{"formula": "Ba5La3Se8", "sg": "R-3m", "xc": "r2SCAN+rVV10", "ε″ (interband, 3 eV)": 0.31, "ε″ (interband, 5 eV)": 5.9}
{"formula": "RhBiLi4O6", "sg": "C2", "xc": "r2SCAN", "b-axis hole effective mass [m0]": 3.7, "mh at 3° to [100] [m0]": 4.5, "effective mass of holes at 3° to the ab-plane normal [m0]": 6.3}